DFT results

DFT-HSE06 run on Au1 C1 Cr1 Sc2 [P4/mmm], external pressure of 4 GPa finished: near-Fermi-level density of states (DOS, window half-width ≈ 0.2 eV) = 0.290 states/eV per atom, electron spin polarization in an energy window around EF = -0.35 %
DFT-r2SCAN run on In1 Ti5 [P-62m], under biaxial strain of +1% in the (0001) plane finished: near-Fermi-level density of states (DOS, window half-width ≈ 0.2 eV) = 0.823 states/eV per atom, energy difference ΔE with respect to the unstrained lattice = 2.527 meV per atom, mean in-plane normal stress in the tension-positive convention = 2.243 GPa
DFT-r2SCAN run on Au1 Cu1 Sn1 [P4/nmm] finished: near-Fermi-level density of states (DOS, window half-width ≈ 0.2 eV) = 0.348 states/eV per atom, direction-averaged ωp = 7.521 eV, intraband plasma energy for polarisation parallel to the basal plane = 7.530 eV, unscreened plasma frequency along c = 7.504 eV, directionally averaged resistivity–mean free path product = 10.06 10⁻¹⁶ Ω m², basal-plane ρλ = 9.917 10⁻¹⁶ Ω m²
DFT (LDA) run on TaTiSi4 [C2/m] finished: near-Fermi-level density of states (DOS, window half-width ≈ 0.2 eV) = 0.501 states/eV per atom
DFT (LDA) run on Ca4 Pt1 [Pm-3m] finished: near-Fermi-level density of states (DOS, window half-width ≈ 0.2 eV) = 0.654 states/eV per atom
WC run on Mo3 N2 [R-3c] finished: near-Fermi-level density of states (DOS, window half-width ≈ 0.2 eV) = 0.580 states/eV per atom
WC run on CaYCuAl [F-43m] finished: near-Fermi-level density of states (DOS, window half-width ≈ 0.2 eV) = 0.631 states/eV per atom, mean Fermi velocity ⟨vF⟩ = 4.556 10⁵ m/s
DFT-HSE06 run on eta-AuSn4 [Ccce], under biaxial strain of -0.8% in the (010) plane finished: near-Fermi-level density of states (DOS, window half-width ≈ 0.2 eV) = 0.374 states/eV per atom, energy difference ΔE with respect to the unstrained lattice = 0.589 meV per atom, mean in-plane normal stress in the tension-positive convention = -0.478 GPa
MS-PBEl run on Fe2 Zn3 [P-3m1] finished: near-Fermi-level density of states (DOS, window half-width ≈ 0.2 eV) = 0.541 states/eV per atom, electron spin polarization in an energy window around EF = -27.54 %, largest local spin magnetic moment μ_spin = 2.470 Bohr magnetons
optB88-vdW run on Ga1 Hf5 N4 [I4/m], external pressure of 6 GPa finished: near-Fermi-level density of states (DOS, window half-width ≈ 0.2 eV) = 0.305 states/eV per atom
DFT-PBEsol run on ZrNbVN3 [Cm] finished: near-Fermi-level density of states (DOS, window half-width ≈ 0.2 eV) = 0.517 states/eV per atom, G_VRH = 172.3 GPa, E_Hill = 432.4 GPa, direction-averaged ωp = 2.837 eV, directionally averaged resistivity–mean free path product = 16.89 10⁻¹⁶ Ω m², Voigt-Reuss-Hill Poisson ratio ν_VRH = 0.254
rev-vdW-DF2 run on Ag1 Ga2 Zr1 [P4/mmm], external pressure of 1.5 GPa finished: near-Fermi-level density of states (DOS, window half-width ≈ 0.2 eV) = 0.362 states/eV per atom, mean Fermi velocity ⟨vF⟩ = 6.234 10⁵ m/s
DFT-r2SCAN run on Co2 Rh1 Ti3 [P4/mmm] finished: near-Fermi-level density of states (DOS, window half-width ≈ 0.2 eV) = 0.751 states/eV per atom, electron spin polarization in an energy window around EF = 51.57 %, largest local spin magnetic moment μ_spin = 1.490 Bohr magnetons
DFT-r2SCAN run on δ-Pd2Al3 finished: near-Fermi-level density of states (DOS, window half-width ≈ 0.2 eV) = 0.215 states/eV per atom
rVV10 run on FeSi2 [P4/mmm], -1% uniaxial strain along [001] finished: near-Fermi-level density of states (DOS, window half-width ≈ 0.2 eV) = 0.432 states/eV per atom, mean Fermi velocity ⟨vF⟩ = 2.196 10⁵ m/s, energy difference ΔE with respect to the unstrained lattice = 1.529 meV per atom, stress along the uniaxial loading direction (positive for tension) = -3.927 GPa
DFT-PBEsol run on Al1 V2 [Fmmm] finished: near-Fermi-level density of states (DOS, window half-width ≈ 0.2 eV) = 0.873 states/eV per atom, mean Fermi velocity ⟨vF⟩ = 2.988 10⁵ m/s, direction-averaged ωp = 4.300 eV, directionally averaged resistivity–mean free path product = 10.55 10⁻¹⁶ Ω m²
DFT (LDA) run on ScHfZnCd [P4mm] finished: near-Fermi-level density of states (DOS, window half-width ≈ 0.2 eV) = 0.852 states/eV per atom, mean Fermi velocity ⟨vF⟩ = 2.364 10⁵ m/s
DFT-HSE06 run on HfPd [P4/nmm] finished: near-Fermi-level density of states (DOS, window half-width ≈ 0.2 eV) = 0.517 states/eV per atom
DFT-r2SCAN run on Cu1 Pd1 Rh1 Ti1 [Pmmm], at the lattice parameters of ZrRhPdCu finished: near-Fermi-level density of states (DOS, window half-width ≈ 0.2 eV) = 0.316 states/eV per atom, mean Fermi velocity ⟨vF⟩ = 2.985 10⁵ m/s, direction-averaged ωp = 2.552 eV, directionally averaged resistivity–mean free path product = 35.00 10⁻¹⁶ Ω m²
PBEsol+D3(BJ) run on As1 Cu3 S4 [P-43m], external pressure of 0.5 GPa finished: near-Fermi-level density of states (DOS, window half-width ≈ 0.2 eV) = 0.265 states/eV per atom
sX-LDA run on Hf2MoCu [Fm-3m], on the lattice of Hf2MoPd finished: near-Fermi-level density of states (DOS, window half-width ≈ 0.2 eV) = 0.572 states/eV per atom, mean Fermi velocity ⟨vF⟩ = 4.997 10⁵ m/s
DFT-PBEsol run on C1 Nb1 Ti1 [R3m] finished: near-Fermi-level density of states (DOS, window half-width ≈ 0.2 eV) = 0.731 states/eV per atom, mean Fermi velocity ⟨vF⟩ = 3.330 10⁵ m/s, G_VRH = 32.54 GPa, E_Hill = 92.19 GPa, elastic stiffness c11 = 329.9 GPa, elastic stiffness c12 = 134.7 GPa
DFT-r2SCAN run on Ca4La4IrRu [I4/mmm], +0.5% biaxial strain in the (001) plane finished: near-Fermi-level density of states (DOS, window half-width ≈ 0.2 eV) = 0.791 states/eV per atom, energy difference ΔE with respect to the unstrained lattice = 0.470 meV per atom, mean in-plane normal stress in the tension-positive convention = 0.418 GPa
DFT-HSE06 run on NiAs-type PtSn, under biaxial strain of -0.8% in the (11-20) plane finished: near-Fermi-level density of states (DOS, window half-width ≈ 0.2 eV) = 0.297 states/eV per atom, mean Fermi velocity ⟨vF⟩ = 12.71 10⁵ m/s, energy difference ΔE with respect to the unstrained lattice = 1.543 meV per atom, mean in-plane normal stress in the tension-positive convention = -1.741 GPa
r2SCAN+rVV10 run on Ca2 Nb1 O4 [I4/mmm] finished: near-Fermi-level density of states (DOS, window half-width ≈ 0.2 eV) = 0.393 states/eV per atom
TM run on As1 In5 N2 P2 [R3m] finished: near-Fermi-level density of states (DOS, window half-width ≈ 0.2 eV) = 0.083 states/eV per atom
BLYP run on In4 N1 P3 [R3m], +3% (0001) biaxial strain, out-of-plane dimension fixed (remark: doubtful: the average over energy may be far from the value at the Fermi level itself, and can even change the other way) finished: near-Fermi-level density of states (DOS, window half-width ≈ 0.2 eV) = 0.062 states/eV per atom
DFT-HSE06 run on Se1 Te1 Ti1 [C2/m] finished: near-Fermi-level density of states (DOS, window half-width ≈ 0.2 eV) = 0.167 states/eV per atom
DFT (LDA) run on Cr2 Ti3 [R-3m] finished: near-Fermi-level density of states (DOS, window half-width ≈ 0.2 eV) = 1.059 states/eV per atom
DFT-PBEsol run on Ni1 Pd1 [R-3m], at the lattice parameters of NiCu finished: near-Fermi-level density of states (DOS, window half-width ≈ 0.2 eV) = 1.427 states/eV per atom, mean Fermi velocity ⟨vF⟩ = 3.077 10⁵ m/s, electron spin polarization in an energy window around EF = -58.66 %, largest local spin magnetic moment μ_spin = 0.737 Bohr magnetons
LAK run on Ca1 Cu2 Pt3 [P6/mmm], at the lattice parameters of BaPt3Cu2 (remark: doubtful) finished: near-Fermi-level density of states (DOS, window half-width ≈ 0.2 eV) = 0.521 states/eV per atom
DFT-HSE06 run on TaNi2Si2 [I4/mmm] finished: near-Fermi-level density of states (DOS, window half-width ≈ 0.2 eV) = 0.262 states/eV per atom